Computed values

Task: estimate the rev-vdW-DF2 result for a vacancy of Pt beside a vacancy of Se in free-standing monolayer 1T-PtSe2 (remark: depends on the cell's size; not checked against measurements).
Answer: E_bind (neutral defects, positive means attraction) 0.94 eV

Task: estimate the r²SCAN result for Ni on Si's site paired with one Si vacancy in NiSi2 (Fm-3m) (remark: not checked against measurements; which defect holds an off-stoichiometry is unsure).
Answer: E_bind (Si vacancy and Ni on Si's site, positive means attraction) -0.17 eV

Task: estimate the HSE06 result for Ir on Pt's site beside a vacancy of S in free-standing monolayer 1T-PtS2 (remark: not checked against measurements).
Answer: E_bind (neutral defects, positive means attraction) 0.43 eV

Q: What does RPBE give for Pt_Al-V_Al pair in Pt2Al3 (P-3m1, #164) (remark: not checked against measurements; its lowest form is 2 × Al vacancy plus Pt interstitial)?
A: The E_bind (2 × Al vacancy and Pt interstitial, positive means attraction) is 0.63 eV.

Task: estimate the PBEsol result for V_LiV_Al in LiAl (Fd-3m, #227) (remark: not checked against measurements; its lowest form is 2 × Li vacancy plus Li on Al's site).
Answer: E_bind (2 × Li vacancy and Li on Al's site, positive means attraction) -0.22 eV

Q: What does r²SCAN+rVV10 give for freestanding 2H-WSe2 monolayer with neighboring W and Se vacancies (remark: not checked against measurements)?
A: The E_bind (neutral defects, positive means attraction) is 2.02 eV.

Task: estimate the r²SCAN result for Os_Al-V_Al pair in OsAl (Pm-3m, #221) (remark: not checked against measurements; its lowest form is Os vacancy plus 2 × Os on Al's site; uses lower magnetic states in which it wasn't relaxed).
Answer: E_bind (Os vacancy and 2 × Os on Al's site, positive means attraction) 1.14 eV

Q: What does rev-vdW-DF2 give for zirconium atom replacing tungsten next to a missing sulfur atom in a free-standing 2H-WS2 monolayer (remark: not checked against measurements)?
A: The E_bind (neutral defects, positive means attraction) is 0.15 eV.

Q: What does RPBE give for Al_Hf-V_Hf pair in Al3Hf (I4/mmm, #139) (D022 structure) (remark: not checked against measurements; its lowest form is 2 × Hf vacancy plus Al interstitial)?
A: The E_bind (2 × Hf vacancy and Al interstitial, positive means attraction) is 1.16 eV.

Q: What does RPBE give for Rh on Al's site paired with one Al vacancy in RhAl (Pm-3m) (remark: not checked against measurements)?
A: The E_bind (Al vacancy and Rh on Al's site, positive means attraction) is -0.18 eV.

Q: What does r²SCAN+rVV10 give for a double Se vacancy on adjacent sites of one atomic plane in an isolated puckered GeSe monolayer (remark: the same atoms are lower as another defect; not checked against measurements)?
A: The E_bind (neutral defects, positive means attraction) is 0.54 eV.

Task: estimate the PBEsol result for Al on Zr's site paired with one Zr vacancy in Al3Zr (Pm-3m) (remark: not checked against measurements).
Answer: E_bind (Zr vacancy and Al on Zr's site, positive means attraction) -0.07 eV

Task: estimate the HSE06 result for Cr on Mo's site beside an adatom of H in free-standing monolayer 2H-MoS2 (remark: not checked against measurements).
Answer: E_bind (neutral defects, positive means attraction) 1.11 eV

Task: estimate the rev-vdW-DF2 result for O on Te's site beside a vacancy of Te across the layer in free-standing monolayer 2H-MoTe2 (remark: not checked against measurements).
Answer: E_bind (neutral defects, positive means attraction) 0.51 eV

Q: What does PBEsol give for Zr-Al divacancy in Zr4Al3 (P6/mmm) (remark: not checked against measurements)?
A: The E_bind (Al vacancy and Zr vacancy, positive means attraction) is 0.16 eV.

Task: estimate the r²SCAN result for W_Si-V_Si pair in W5Si3 (I4/mcm, #140) (remark: not checked against measurements).
Answer: E_bind (Si vacancy and W on Si's site, positive means attraction) 0.00 eV

Q: What does PBEsol give for Al_Ca-V_Ca pair in Al4Ca (I4/mmm, #139) (remark: not checked against measurements)?
A: The E_bind (Ca vacancy and Al on Ca's site, positive means attraction) is -0.02 eV.

Q: What does r²SCAN+rVV10 give for substitutional Mo on one Se site with an adjacent Se vacancy on the opposite side of free-standing monolayer 2H-MoSe2 (remark: not checked against measurements)?
A: The E_bind (neutral defects, positive means attraction) is 0.46 eV.

Task: estimate the HSE06 result for Sn on B's site beside Cl on N's site in free-standing monolayer h-BN (remark: depends on the cell's size; not checked against measurements).
Answer: E_bind (neutral defects, positive means attraction) 3.81 eV

Q: What does rev-vdW-DF2 give for a vacancy of Hf beside a vacancy of S in free-standing monolayer 1T-HfS2 (remark: not checked against measurements)?
A: The E_bind (neutral defects, positive means attraction) is 2.65 eV.

Q: What does r²SCAN give for W_Al-V_Al pair in Al5W (P6322, #182) (remark: not checked against measurements)?
A: The E_bind (Al vacancy and W on Al's site, positive means attraction) is 0.24 eV.

Task: estimate the rev-vdW-DF2 result for a vacancy of S beside a vacancy of S in the same plane in free-standing monolayer 1T-SnS2 (remark: the same atoms are lower as another defect; not checked against measurements).
Answer: E_bind (neutral defects, positive means attraction) 0.51 eV

Task: estimate the r²SCAN result for Hf on Al's site paired with one Al vacancy in HfAl (Cmcm) (remark: not checked against measurements; uses lower magnetic states in which it wasn't relaxed).
Answer: E_bind (Al vacancy and Hf on Al's site, positive means attraction) 0.23 eV

Q: What does RPBE give for V_AlV_Sc in Al3Sc (Pm-3m, #221) (remark: not checked against measurements)?
A: The E_bind (Al vacancy and Sc vacancy, positive means attraction) is -0.02 eV.